DFT results

[LAK] tetragonal NaLaSn2O6 in P4/mmm: theoretical band gap = 2.69 eV
[TPSS] orthorhombic TaMoRuCo in Pmmm: theoretical band gap = 0.00 eV